Simulation summary

We ran DD-r2SCAN on Re on In's site in zinc-blende InP in F-43m (net spin 1 μB at charge +1 and 0 μB at charge 0) (remark: such values missed their lab check) and found that its reorganization energy in charge state +1, from the optimized geometry of charge state 0 is 0.09 eV, its dimensionless Huang–Rhys coupling constant S for the defect relaxing in charge state +1 from its charge 0 geometry is 4.5, its effective harmonic phonon energy of the q = +1 potential energy curve in the +1/0 configuration coordinate diagram is 17 meV, its reorganization energy in charge state 0, from the optimized geometry of charge state +1 is 0.10 eV, its dimensionless Huang–Rhys coupling constant S for the defect relaxing in charge state 0 from its charge +1 geometry is 4.5 and its effective harmonic phonon energy of the q = 0 potential energy curve in the +1/0 configuration coordinate diagram is 18 meV.
We ran DD-r2SCAN on Nb on Hf's site next to Si on Hf's site in monoclinic HfO2 in P21/c (net spin 1 μB at charge +2 and 0 μB at charge +1) (remark: the same atoms are lower as another defect; from an extrapolated curve; such values missed their lab check) and found that its reorganization energy in charge state +2, from the optimized geometry of charge state +1 is 1.25 eV and its dimensionless Huang–Rhys coupling constant S for the defect relaxing in charge state +2 from its charge +1 geometry is 37.